PET-MAD-S 1.6 (machine-learned potential) predicts that C2 Si1 Ti1 in No. 156 ([0001] axis strained uniaxially by +1%) has an average volume per atom of 12 Å^3/atom.